HSE06 gives the (010) surface of Sc<sub>2</sub>S<sub>2</sub>Te in Immm (12.6 Å film) an electron affinity (EA) of 3.9 eV.
PBEsol gives Cu on the W site (CuW) in hexagonal WO<sub>3</sub> in P6/mmm (16.7% Cu) (remark: doubtful: a missing or small moment may come from starting with too little spin, or none) a theoretical energy gap between occupied and unoccupied states of 0.000 eV.
LDA predicts that the (100) surface of Zr<sub>3</sub>Al<sub>2</sub> in P4<sub>2</sub>/mnm (7.6 Å film) has a work function Φ of 3.9 eV.
PBEsol predicts that Ti<sub>5</sub>Cu<sub>2</sub>Ni in I4/mmm (remark: doubtful: the average over energy may be far from the value at the Fermi level itself, and can even change the other way) has a N(E) within ~0.4 eV of E<sub>F</sub> of 1.504 states/eV per atom.